crystal  symmetry  theory  volume [Å³/atom]
PdZrF8  Cccm  r²SCAN+rVV10  15